Calculated properties

With HSE06 with spin-orbit coupling where it matters, averaged at 300 K, over all directions, we obtain for InAlSb2 (space group P-4m2) a mean hole mass in HSE06 of 0.29 mₑ.

Calculations on NaSb(PO4)2 (space group R-3) with DD-r2SCANH with spin-orbit coupling yield an excess of the least direct gap over the band gap by DD-r2SCANH of 0.35 eV.